{"compound": "HCOOH on clean Ir(111)", "system": "coverage 0.98 per nm², intact", "method": "vdW-DF2", "closest bonding distance of adsorbate O to surface Ir [Å]": 2.33}